First-principles data

Compound & Symmetry & Case & Functional & Remark & Result \\
\hline
gas-phase dissociative electron attachment e⁻ + TaCl3(OEt) → TaCl3 + OEt⁻ & - & - & ωB97M-V//ωB97X-D3(BJ) & not checked against measurements; a ground state's spin is unsure; spin-contaminated & thermochemical threshold energy at 0 K 2.87 eV \\
splitting of chemisorbed Mo(CH$_{3}$NCH$_{2}$) into a molybdenum adatom and adsorbed CH$_{3}$NCH$_{2}$ on Mo(110) & - & - & rev-vdW-DF2 & this method puts whole depositions too far uphill & reaction energy (each species adsorbed separately) -0.16 eV \\
amorphous In2O3 & - & O atom (bonded to 4 In at 2.09 to 2.32 Å) (the lower in coupling of 2 such), defect-free, quenched sample 2 & DFT-r2SCAN & such values missed their lab check; a learned potential made the glass & quadrupole coupling C_Q of ¹⁷O -2.02 MHz; field-gradient asymmetry η 0.32 \\
Hf–N hydrolysis step in wet etching of surface-oxidized hafnium nitride by pure water (Hf(OH)$_{3}$-NH$_{2}$ cluster) & - & neat H₂O, hydrolytic route, 3 added explicit H₂O & B3LYP-D4/C-PCM & this method missed its lab check; the metal has fewer neighbors than in many solids, so may react far more easily than its film; the metal may hold too few waters; ωB97M-V's barriers on metals are below measured ones & Gibbs energy rise at 25 °C (between the two points that set ωB97M-V's barrier) 48.7 kJ/mol \\
gas-phase reaction WOF4 → WF4 + O & - & - & rev-vdW-DF2//PBE0-D3(BJ) & not checked against measurements & reaction enthalpy at 298 K 744.1 kJ/mol \\
Si-site Zn at the (011) twin boundary in the C54 phase of TiSi$_{2}$ & - & areal solute density 1/1.13 nm⁻², indices referred to a cell with a < b < c & DFT-PBEsol & not checked against measurements & segregation energy from a substitutional site in bulk TiSi2 (negative if bound) (most stable site) -0.20 eV \\
Ir(111) with adsorbed PF$_{3}$ & - & - & rev-vdW-DF2 & - & shortest bond from adsorbate P to surface Ir 2.16 Å; F-P bond length within the adsorbate 1.57 Å \\
the gas-phase dissociative electron attachment e⁻ + SiF2(OH) → SiF(OH)⁻ + F & - & - & ωB97M-V//ωB97X-D3(BJ) & not checked against measurements & thermochemical threshold energy at 0 K 4.46 eV \\
gaseous Ir(MeCp)(C4H6) & - & name: (butadiene)(methylcyclopentadienyl)iridium & r2SCAN-D4//ωB97X-D3(BJ) & not checked against measurements; the ion is at best metastable & adiabatic electron affinity (the anion is rearranged) -0.61 eV; anion vertical detachment energy (the anion is rearranged) 1.34 eV \\
zincblende SiGe & F$\bar{4}$3m & sulfur-for-silicon substitution, alloy with ordered site occupancies, energetically preferred defect structure taken separately for each charge & DFT-r2SCAN & not checked against measurements & relaxation volume (charge 0) 4.7 Å³; slope of the formation energy with tensile biaxial strain in the (001) plane (charge 0) -32 meV/%; slope of the formation energy with tensile strain under uniaxial stress along [110] (charge 0) -15 meV/% \\
gaseous GaMe2(OtBu) & - & - & PBE0-D3(BJ) & - & dipole moment 1.37 D; HOMO energy -7.32 eV; computed HOMO-LUMO gap 6.92 eV; zero-point energy 517.8 kJ/mol; standard entropy at 298 K 465 J/(mol K); harmonic wavenumber of the strongest infrared band 3131 cm-1 \\
amorphous-phase Ta$_{2}$O$_{5}$ & - & one Ar atom, at the bottleneck of one simulation cell, within a ring of 5 Ta and 5 O, centered 1.9 Å from the nearest atom of the unperturbed glass, shortest contact Ar···O 2.65 Å & transition-state theory on r2SCAN+rVV10 & not checked against measurements; a learned potential made the glass; uncertain by an order of magnitude or more; a real film may be far more permeable & log10 of the permeability in mol/(m s Pa) (that cell's, dilute gas, 25 °C) -39.8; log10 of the permeability in mol/(m s Pa) (that cell's, dilute gas, 200 °C) -30.4; log10 of the permeability in mol/(m s Pa) (that cell's, dilute gas, 400 °C) -25.6 \\
Ru(0001) with one fcc-bound H atom per top-layer Ru atom & - & surface Ru atom (bonded to 2 H and 9 Ru, and to N of the adsorbate; 0.1 Å above the adsorbate-free surface's top heavy atom; one of 3 alike) beside adsorbed atomic N, adsorbed at an areal density of 0.99/nm² & r2SCAN ΔSCF on r2SCAN+rVV10 geometries & at best metastable, as a reacted form is lower; a bond of the surface opens & core-level Ru 3d5/2 binding energy (from the Fermi level, calibrated to one measured line) 279.93 eV; core-level Ru 3d5/2 binding-energy shift (relative to the substrate's own line) -0.07 eV; initial-state part of the Ru 3d5/2 shift (relative to the substrate's own line) -0.02 eV; final-state (screening) part of the Ru 3d5/2 shift (relative to the substrate's own line) -0.05 eV \\
Pca2_1 HfO$_{2}$ (100) slab in vacuum (7 cation layers) & - & c as the polar axis, unpassivated & r2SCAN+rVV10 & not checked against measurements & surface stress along the cell's 5.01 Å edge (positive if tensile) 1.36 N/m; surface stress perpendicular to the cell's 5.01 Å edge (positive if tensile) 1.14 N/m; magnitude of the shear surface stress along the cell's 5.01 Å edge 0.02 N/m \\
pre-reactive complex for WCl$_{5}$ + cyclo-(NHSiH$_{2}$NHSiH$_{2}$) → W(NHSiH$_{2}$NHSiH$_{2}$Cl)Cl$_{4}$ (gas phase) & - & doublet; second reactant: a molecular model of a silazane ring of two Si; surface modeled: silicon nitride & ωB97M-V//ωB97X-D3(BJ) & not checked against measurements; a structure keeps a stray imaginary mode; strong spin-orbit coupling is left out & enthalpy at 298 K relative to the separated reactants -106.1 kJ/mol \\
cubic hafnium nitride (HfN) & Fm$\bar{3}$m & randomly distributed substitutional Cl on N sites, N-site fraction 12%, overall site fraction 5.8/100 & LDA on PBEsol geometries & - & density of states at the Fermi level 0.33 states/(eV atom) \\
InGaZnO$_{4}$ with an amorphous structure & - & O atom (bonded to 2 In, 1 Ga and 1 Zn at 1.89 to 2.36 Å), sample 6, generated by quenching, no defect introduced & r2SCAN with semicore states & such values missed their lab check; a learned potential made the glass & quadrupole coupling C_Q of ¹⁷O 3.30 MHz \\
a-In–Ga–Zn–O with cation ratio In:Ga:Zn = 5:1:6 & - & Zn atom (neighbours O at 1.91, 1.93, 1.97 and 2.33 Å; nearest metal Zn at 2.84 Å; 2.9 Å from the defect) at interstitial H (charge +1; as a hydroxyl; nearest metals Zn at 2.6 Å, In at 2.7 Å, In at 2.7 Å, In at 2.9 Å and Zn at 2.9 Å) & LAK on r2SCAN geometries & such values missed their lab check; a learned potential made the glass & quadrupole coupling C_Q of ⁶⁷Zn 31.7 MHz; field-gradient asymmetry η 0.70 \\
gaseous ZnCl(NC4H8) & - & name: chloro(pyrrolidino)zinc & binary-encounter-Bethe (BEB) theory on Hartree-Fock orbitals with an ωB97M-V threshold & not checked against measurements & peak total electron-impact ionization cross section 17.6 Å²; electron energy at the peak of the ionization cross section 78 eV \\
single Ni atom on freestanding 1T-TiS$_{2}$ monolayer with one S vacancy in the top S layer & - & - & RPBE on r2SCAN+rVV10 geometries & the same calculation in r2SCAN+rVV10 missed its lab check & binding energy (at its deepest site, against the free atom, positive if bound) 4.04 eV; energy relative to the free atom (at the transition state for passing through) -2.38 eV; energy relative to an adatom on the pristine sheet (at its deepest site) -0.05 eV; energy relative to an adatom on the pristine sheet (at the transition state for passing through) 1.62 eV \\
amorphous gallium zinc oxide with an atomic Ga:Zn ratio of 1:1 & - & O atom (bonded to 1 Ga and 3 Zn; 3.14 Å from the defect) at an O vacancy (charge 0; the missing O was bonded to 3 Ga; nearest metals Ga at 1.5 Å, Ga at 1.7 Å, Ga at 2.7 Å, Zn at 3.1 Å and Zn at 3.2 Å) & HSE06 on r2SCAN geometries & such values missed their lab check; a learned potential made the glass & quadrupole coupling C_Q of ¹⁷O 2.18 MHz \\
amorphous Si$_{3}$N$_{4}$ surface with 4.3 NH$_{2}$ nm⁻² and 4.3 NH nm⁻² & - & reaction N-H* + HfCl4 → N-HfCl3* + HCl at a full inhibitor layer of butylamine (bound by BuNH2 → C4H11N*; 1.7 per nm²), less one molecule per cell,, 1.16 nm² slab cell, gas phase at 10 Pa & transition-state theory on HSE06-D3(BJ)//r2SCAN+rVV10 & not checked against measurements; from a constrained structure, not a true saddle; its edge-sharing tetrahedra may be unusually reactive; one patch of a glass that a learned potential made; the products lie above the transition state; the slab has a lower form; with estimated vibrations & Arrhenius activation energy of the reaction from the adsorbed state (250 °C) 1.07 eV; log10 of the rate constant of the reaction from the adsorbed state in s⁻¹ (250 °C) 2.8; log10 of the reaction probability per collision (250 °C) 0.0 \\
α-Al$_{2}$O$_{3}$ & - & phosphorus-for-aluminum substitution, total spin moment of 1 μB in the -3 charge state and 0 μB in the -4 charge state & DFT-r2SCAN & one charge is never the lowest (negative U); an unsure charge correction; such energies were too low in their lab check & vertical photoionization energy (electron release from charge -4) 2.50 eV; vertical emission energy if radiative (hole capture at charge -4) 4.65 eV \\
α-cristobalite SiO2(101) with 4.9 NH2 per nm² & - & band of the antisymmetric N-H stretch of hydrogen-bonded NH2 bonded to Si (one mode per cell) at the reacting site after the step N-H* + Hf(NEtMe)4 → N-Hf(NEtMe)3* + HNEtMe, 1.6 nm² cell & r2SCAN+rVV10 & such values missed their lab check in r2SCAN+rVV10; one of several forms of this termination; the product may have lower forms; rough for a hydrogen-bonded group & anharmonic wavenumber (Morse estimate) 3348 cm-1 \\